* rubidium iridium oxide (RbIrO₄) [C2/c]: r²SCAN distance to the next valence band 0.00 eV
* lithium bismuth sulfide (Li₂BiS₃) [P-1]: r²SCAN energy of formation -0.9 eV per atom
* YRuAl intermetallic [Pbcm]: r²SCAN energy of formation -0.6 eV per atom
* C₅H₆Br₂S₅ [P-1]: r2SCAN+rVV10 mean electron mass 1.00 electron masses